bare Ru(0001), reaction Ru(acac)3 → Ru(acac)2* + acac* (Ru(acac)3 = tris(acetylacetonato)ruthenium) at a full inhibitor layer of butanethiol (bound by BuSH → C4H9S* + ½ H2; 5.7 per nm²), less one molecule per cell,, 1.57 nm² cell, gas at 10 Pa by transition-state theory on optB88-vdW//r2SCAN+rVV10 (remark: not checked against measurements; a structure isn't fully relaxed; a surface atom is drawn up, over an unknown barrier; from a constrained structure, not a true saddle; with estimated vibrations) → log10(k/s⁻¹) from the adsorbed state at 250 °C -49.5
α-cristobalite SiO2(101) with 4.9 Si-H per nm², reaction Si-H* + Hf(NEtMe)4 → Si-Hf(NEtMe)3* + HNEtMe (Hf(NEtMe)4 = tetrakis(ethylmethylamido)hafnium), 1.63 nm² cell, gas at 10 Pa by transition-state theory on optB88-vdW//r2SCAN+rVV10 (remark: r2SCAN+rVV10 missed its lab check on sticking probabilities; with estimated vibrations) → log10(k/s⁻¹) from the adsorbed state at 250 °C -3.4
clean tungsten (110) surface, reaction [C8H17S]* + HfCl4 → Cl* + [C8H17S]HfCl3* at a full inhibitor layer of 1-octanethiol (bound by OctSH → C8H17S* + ½ H2; 6.1 per nm²), less one molecule per cell,, 1.48 nm² cell, gas at 10 Pa by transition-state theory on rev-vdW-DF2//r2SCAN+rVV10 (remark: not checked against measurements; from a constrained structure, not a true saddle; the top may be a constrained point on the way into the layer; with estimated vibrations) → log10(k/s⁻¹) from the adsorbed state at 250 °C -2.8
Ru(dmbd)(CO)2* on a-HfO2 (6.7 OH per nm²), formed via Ru(dmbd)(CO)3 → Ru(dmbd)(CO)2* + CO, reaction Ru(dmbd)(CO)2* + H2 → RuH(CO)2(dmbd·H)*, 1.19 nm² cell, gas at 10 Pa by transition-state theory on optB88-vdW//r2SCAN+rVV10 (remark: not checked against measurements; one patch of a glass that a learned potential made; the precursor's own reaction is doubtful) → log10(k/s⁻¹) from the adsorbed state at 250 °C -3.8
clean copper (111) surface, reaction AlCl3 → AlCl2* + Cl* at a full inhibitor layer of aniline (bound by aniline → C6H6N* + ½ H2; 5.4 per nm²), less one molecule per cell,, 1.48 nm² cell, gas at 10 Pa by transition-state theory on rev-vdW-DF2//r2SCAN+rVV10 (remark: not checked against measurements; from a constrained structure, not a true saddle; the top may be a constrained point on the way into the layer; with estimated vibrations) → log10(k/s⁻¹) from the adsorbed state at 250 °C 5.2
TiN(100) (clean surface), reaction [C2H5O]* + HfCl4 → Cl* + [C2H5O]HfCl3 at a full inhibitor layer of ethanol (bound by EtOH → C2H5O* + ½ H2; 6.7 per nm²), 1.78 nm² cell, gas at 10 Pa by transition-state theory on optB88-vdW//r2SCAN+rVV10 (remark: not checked against measurements; from a constrained structure, not a true saddle; the constraint may raise the top; with estimated vibrations) → log10(k/s⁻¹) from the adsorbed state at 250 °C -6.1
amorphous Al2O3 with 7.2×10¹⁴ OH/cm², reaction O-[C3H9Si]* + WOCl4 → O-WOCl3* + [C3H9Si]Cl at a full inhibitor layer of (dimethylamino)trimethylsilane (bound by SiMe3(NMe2) + H* → SiC3H9* + C2H7N; 2.7 per nm²), less one molecule per cell,, 1.11 nm² cell, gas at 10 Pa by transition-state theory on rev-vdW-DF2//r2SCAN+rVV10 (remark: not checked against measurements; one patch of a glass that a learned potential made; the slab has a lower form; with estimated vibrations) → log10(k/s⁻¹) from the adsorbed state at 400 °C 3.3